DFT results

Within r2SCAN meta-GGA, a Pb_In center in Fr₂ScInBr₆ (Fm3̄m) (1 in every 4 substituted) is found to have a net spin magnetisation per cell of 1.002 μB and a highest spin magnetic moment among all atomic sites of 0.188 μB.
Within r2SCAN meta-GGA, a Se_C center (site 1 of 7) in 21R-SiC (R3m) (doped with 14.3% selenium) (remark: doubtful) is found to have a net spin magnetisation per cell of 0.247 μB and a highest spin magnetic moment among all atomic sites of 0.129 μB.
Within r²SCAN+rVV10, a Va_Ga (q = 0) center in ordered In₀.₂Ga₀.₄Al₀.₄N (Imm2) (30-atom supercell) is found to have a net spin magnetisation per cell of 3 μB and a highest spin magnetic moment among all atomic sites of 0.588 μB.
A Rh_Pt center (site 3 of 3) in a sheet of VPt₃S₂Se₆ (doped with 11.1% rhodium) was studied in r2SCAN meta-GGA, where its net spin magnetisation per cell equals 2 μB and its highest spin magnetic moment among all atomic sites equals 1.184 μB.
A Fe_Hg center in wurtz-stannite Cu₂HgSiSe₄ (1 in every 4 substituted) was studied in N12, where its net spin magnetisation per cell equals 4 μB and its highest spin magnetic moment among all atomic sites equals 3.061 μB.
A Li_Sn center in K2NiF4-type Ba₂SnO₄ (1 in every 5 substituted) was studied in PBEsol+SOC, where its net spin magnetisation per cell equals 2.975 μB, its highest spin magnetic moment among all atomic sites equals 0.460 μB and its maximum on-site orbital magnetic moment (absolute value) equals 0.005 μB.
A Va_Cu (q = 0) center (site 3 of 3) in popovite (Cu₅As₂O₁₀) (34-atom supercell) was studied in r²SCAN+rVV10, where its net spin magnetisation per cell equals 7 μB and its highest spin magnetic moment among all atomic sites equals 0.717 μB.
A Pd_Zn center in ilmenite-type ZnGeO₃ (R3̄) (1 in every 8 substituted) was studied in r²SCAN+rVV10, where its net spin magnetisation per cell equals 2 μB and its highest spin magnetic moment among all atomic sites equals 1.348 μB.
A P_Ga (q = 0) center (site 4 of 6) in InGa₆P₃As₄ (R3m) (42-atom supercell) was studied in SOGGA11, where its net spin magnetisation per cell equals 0.000 μB and its highest spin magnetic moment among all atomic sites equals 0.000 μB.
Within optB88-vdW, a Liᵢ (q = 0) center in LuAlO₃ (Imma) (40-atom supercell) is found to have a net spin magnetisation per cell of 1 μB and a highest spin magnetic moment among all atomic sites of 0.224 μB.
Within DFT (PBEsol), a Va_Ti (q = 0) center (site 2 of 3) in ordered Hf₀.₂₅Ti₀.₇₅O₂ (Cm) (36-atom supercell) is found to have a net spin magnetisation per cell of 4 μB and a highest spin magnetic moment among all atomic sites of 0.820 μB.
A Va_O (q = 0) center (4-fold site) in MgFeCo₃O₈ (R3̄m) (26-atom supercell) was studied in HSE06 hybrid DFT, where its net spin magnetisation per cell equals 10.22 μB and its highest spin magnetic moment among all atomic sites equals 3.925 μB.